AgIn (P-6m2), (11-20) surface, 9.7 Å film by r2SCAN meta-GGA (remark: doubtful: it includes the strain energy of another functional's geometry) -> surface energy σ 0.48 J/m^2
HZO (P21, no. 4), (001)-oriented surface, film thickness 15.6 Å by DFT (PBEsol) -> conduction band minimum below the vacuum level 1.50 eV
In5P4As (R3m, no. 160), (11-20)-oriented surface, film thickness 6.4 Å by MACE-MPA-0 (machine-learned potential) -> surface energy σ 0.54 J/m^2
Mo4S7Se (Pm, no. 6), V_Mo^× (site 2 of 4), 24-atom cell, chemical potentials of the pure elements by PET-OMat-S+D3(BJ) (machine-learned potential) -> formation energy 5.92 eV
anti-rutile dititanium nitride, V_Ti^×, N-rich limit, 24-atom supercell by r2SCAN meta-GGA -> formation energy 1.62 eV
YAl2Si2 (P-3m1, no. 164), (11-20)-oriented surface, film thickness 8.4 Å by WC (remark: doubtful) -> DOS(EF) 0.596 states/eV per atom
HfSn3S8 (P2/m), As substituting for S (site 2 of 4), 12.5% As by PBE+D3(BJ) -> lattice parameter a 6.390 Å, b lattice parameter 3.597 Å, lattice constant c 11.79 Å, doped-site bond distance d_avg, averaged over the 3 nearest neighbours 2.785 Å, per-atom volume change ΔV/V0 0.862 %
TaNb3N4 (Imm2, no. 44), (100)-oriented surface, film thickness 5.9 Å by r2SCAN meta-GGA -> electron work function 3.86 eV
TiGeSi (F222, no. 22) by AM05 (remark: doubtful: it includes the strain energy of another functional's geometry) -> enthalpy of formation -0.58 eV atom⁻¹
TiVSi4 (F222, no. 22) by PET-OMat-S (machine-learned potential) -> enthalpy of formation -0.52 eV atom⁻¹
Zr3HfSe8 (Pmm2, no. 25) by PBE+D3(BJ) -> volume per atom 25.8 Å^3/atom
Rb2K2SeS4 (Cmm2) by DFT (PBE) -> mixing energy relative to Rb4SeS4 and K4SeS4 in the P-43m structure 3.178 meV per atom
Hf2ZrCN2 (I4mm, no. 107) by PET-OMat-S (machine-learned potential) -> wavenumber of the lowest-lying optical phonon at the Brillouin zone centre (negative if imaginary) 128.8 cm^-1
In5P2AsSb2 (R3m), (11-20) surface, 4.4 Å film by WC -> conduction band minimum below the vacuum level 3.51 eV
SnGe3 (R3m), (11-20) surface, 8.3 Å film, hydrogen-capped by r2SCAN meta-GGA -> ionization energy 4.57 eV
GeSi2N4 (P21/m), (010) surface, 4.5 Å film by DFT (PBE) -> conduction band minimum below the vacuum level 5.31 eV
Pd2GeSi (P4/mmm, no. 123), (110)-oriented surface, film thickness 8.6 Å by DFT (PBEsol) (remark: doubtful: it includes the strain energy of another functional's geometry) -> surface energy σ 0.78 J/m^2
InAlO3 (R32, no. 155) by DFT (PBE) (remark: doubtful) -> hole eff. mass (directional harmonic avg.) 1.820 m_e
Zr2SeTe3 (P3m1, no. 156), V_Se^×, periodic cell with 24 atoms by PBE+D3(BJ) -> average outward displacement of the defect's nearest neighbors 0.049 Å, maximum atomic displacement in the host lattice 0.049 Å
Sc3In2N5 (I4/mmm, no. 139) by SevenNet-l3i5 (machine-learned potential) -> volume per atom 12.2 Å^3/atom
MgB2TiO6 (R-3, no. 148), Cu_Mg, Cu doping level: 14.3% by DFT (PBEsol) -> lattice parameter a 4.655 Å, lattice constant c 14.49 Å, doped-site bond distance d_avg, averaged over the 6 nearest neighbours 2.110 Å, per-atom volume change ΔV/V0 -0.228 %
IrRhAs2I2, free-standing 2D crystal by DFT (PBE) (remark: doubtful: the cell and its end members may not have kept one structure) -> ΔE_mix vs. isostructural 2D RhAsI and 2D IrAsI -8.419 meV per atom
CdZnS2 (R3m), (11-20) surface, 8.0 Å film by LAK -> conduction band minimum below the vacuum level 3.83 eV
Ti3NbN4 (R-3m, no. 166), (11-20)-oriented surface, film thickness 6.0 Å by WC -> electron work function 3.10 eV
A15 Ti3Au, Hf_Ti, Hf doping level: 4.17% by rev-vdW-DF2 -> N(E) within ~0.4 eV of EF 1.112 states/eV per atom
Sn3GeO8 (Immm, no. 71), Sb_Sn (site 1 of 2), 1 out of 6 by DFT (PBEsol) (remark: doubtful) -> substitution energy E_sub 1.29 eV
rock-salt yttrium bismuthide by DFT (PBE) -> N(E) within ~0.2 eV of EF 0.150 states/eV per atom, mean Fermi velocity ⟨vF⟩ 7.423 10⁵ m/s
2H-barium cobaltite, V_Ba^×, periodic cell with 30 atoms by r2SCAN meta-GGA -> average outward displacement of the defect's nearest neighbors 0.056 Å, maximum atomic displacement in the host lattice 0.085 Å
Hf3ZrN4Cl4 (Cm, no. 8) by PBE+D3(BJ) -> hole eff. mass (directional harmonic avg.) 0.975 m_e
Si3AsP2, free-standing 2D crystal by DFT (PBE) -> ΔE_mix vs. isostructural 2D SiP and 2D SiAs 4.874 meV per atom
β-mercury sulfide, (110)-oriented surface, film thickness 6.2 Å by DFT (PBEsol) -> ionization energy 5.53 eV [experimental value: HgS (phase not stated): ionisation energy 5.9 eV (photoelectric threshold)]
WMoSi4 (Cmmm, no. 65), (010)-oriented surface, film thickness 7.9 Å by DFT (PBEsol) (remark: doubtful: it includes the strain energy of another functional's geometry) -> surface energy σ 2.72 J/m^2